Simulation summary

MgHfF6 (#225) by DFT-r2SCAN → cell volume per atom 15.7 Å^3/atom
Mn5Al (Cmmm) by DFT-r2SCAN → density ρ 6.03 g cm⁻³, signed distance to the hull of all other phases (positive above) 25 meV per atom, E_coh per atom 3.39 eV per atom, density of states at the Fermi energy 0.65 per eV per atom